Simulation summary

## C1 Na2 S3 (C2/c, monoclinic), point defect Zn(Na), 1 in 12
vdW-DF2 results
remark: doubtful: it includes the strain energy of another functional's geometry
substitution energy: 2.21 eV

## Ga7AlN6P2 (Cm), Si substituting for P (next to 1 Al and 3 Ga), 1 in 4
PET-OMat-S+D3(BJ) (machine-learned potential) results
substitution energy: 1.86 eV

## CsCl-type RhIn (Pm-3m), Si substituting for Rh, 1 in 16
DFT (r2SCAN) results
substitution energy: 2.94 eV

## Co3 Si1 (P6_3/mmc, hexagonal), point defect Re(Si), 1 in 6
r²SCAN+SOC results
substitution energy: 1.37 eV

## tetragonal SrTiO3 (I4/mcm), Pd substituting for Ti, 1 in 8
optB88-vdW results
remark: doubtful: it includes the strain energy of another functional's geometry
substitution energy: 8.77 eV

## Ag1 Au1 Ca2 (Fm-3m, cubic), point defect Pb(Au), 1 in 8
PET-MAD-S 1.6 (machine-learned potential) results
substitution energy: 0.04 eV

## Ba1 Ir2 (P4_332, cubic), point defect Si(Ir), 1 in 16
hybrid DFT (HSE06) results
substitution energy: -1.10 eV

## Al4 Sc1 Ti2 (I4/mmm, tetragonal), point defect Zr(Ti), 1 in 8
r²SCAN+SOC results
remark: doubtful: it includes the strain energy of another functional's geometry
substitution energy: 0.25 eV

## Se4 Ti3 (P6_3/m, hexagonal), point defect Ge(Ti), 1 in 12
rev-vdW-DF2 results
remark: doubtful: it includes the strain energy of another functional's geometry
substitution energy: 3.22 eV

## As1 Ti3 (I-4, tetragonal), point defect Nb(Ti) (next to 2 As and 10 Ti), 1 in 24
GAM results
remark: doubtful: it includes the strain energy of another functional's geometry
substitution energy: 0.02 eV

## Ba2 Cu1 Ga3 Ge4 (C222, orthorhombic), point defect Zn(Ga) (4-fold site), 1 in 9
SG4 results
remark: doubtful: it includes the strain energy of another functional's geometry
substitution energy: -0.05 eV

## Co1 Ge1 Mn1 (P6_3/mmc, hexagonal), vanadium at the germanium position, 1 in 12
SevenNet-l3i5 (machine-learned potential) results
substitution energy: 0.34 eV

## Ba3 Ga1 O5 (I4/mcm, tetragonal), point defect F(O) (14-fold site), 1 in 20
r²SCAN+D3(BJ) results
substitution energy: -4.16 eV

## ordered Mg0.25Cd0.5Hg0.25S (Pm, monoclinic), point defect Bi(Mg), 1 in 4
PBEsol+D3 results
remark: doubtful: it includes the strain energy of another functional's geometry
substitution energy: 3.96 eV

## Mg1 Pb2 Se3 (P-3m1, trigonal), point defect Br(Se) (site 3 of 4), 1 in 18
WC results
remark: doubtful: it includes the strain energy of another functional's geometry
substitution energy: -0.02 eV

## monoclinic Cu2SiS3, point defect Mo(Si), 1 in 6
r²SCAN+D3(BJ)-ATM results
substitution energy: 0.80 eV